Computed values

## amorphous InGaZnO4 of low density (5.53 g/cm³), Zn atom (bonded to 4 O; 3.64 Å from the defect) at an O vacancy (charge 0; the missing O was bonded to 3 In; nearest metals In at 1.8 Å, In at 2.3 Å, In at 2.3 Å, Ga at 3.6 Å and Zn at 3.6 Å)
LAK on r2SCAN geometries results
remark: such values missed their lab check; a learned potential made the glass; the sign means little, as η is near 1
quadrupole coupling C_Q of ⁶⁷Zn: -33.3 MHz